Computed values

* trigonal potassium technetium chloride (K₂TcCl₆) [P3̄m1, #164]: r2SCAN+rVV10 net magnetic moment 0.00 μB/atom
* trigonal sodium cobalt selenide (NaCo₃Se₆) [P3̄1m, #162]: r2SCAN net magnetic moment 0.00 μB/atom
* trigonal La₂GeI₂ [P3̄m1, #164]: vdW-DF-cx net magnetic moment 0.00 μB/atom
* LiTi3Ga4 [P-4m2]: r2SCAN net magnetic moment 0.34 μB/atom
* Li2RuSi [F-43m]: r2SCAN net magnetic moment 0.00 μB/atom
* rhombohedral bismuth iron oxide (BiFeO₃) [R3̄, #148]: r2SCAN+U net magnetic moment 0.00 μB/atom; vs measured: BiFeO3 (perovskite): saturation moment per atom = 0.01 μB (in a saturating field, 5 K, weak ferromagnetism of canted antiferromagnet, epitaxial film, SQUID magnetometry)
* wurtzite-stannite Cu2HgGeS4 [Pmn21]: r2SCAN net magnetic moment 0.00 μB/atom
* zircon-type TmCrO₄: PBE (remark: 4f moments left out) net magnetic moment 0.17 μB/atom
* rhombohedral Ti₂SbTe₂ [R3̄m, #166]: PBE net magnetic moment 0.00 μB/atom
* double perovskite LiNd₂OsO₆: r2SCAN (remark: 4f moments left out) net magnetic moment 0.00 μB/atom
* tetragonal Ti₂NbRu intermetallic [P4/mmm, #123]: r2SCAN net magnetic moment 0.00 μB/atom
* trigonal MgH₆F₈ [P3̄, #147]: r2SCAN+rVV10 net magnetic moment 0.00 μB/atom
* Ti5Nb7Sn4 [P2]: PBE net magnetic moment 0.00 μB/atom
* tetragonal strontium lanthanum copper oxide (SrLaCuO₄) [I4mm, #107]: PBE net magnetic moment 0.00 μB/atom
* H2SiO [P21/m]: r2SCAN+D4 net magnetic moment 0.00 μB/atom
* orthorhombic lithium selenide (Li₂Se) [Pnma, #62]: r2SCAN net magnetic moment 0.00 μB/atom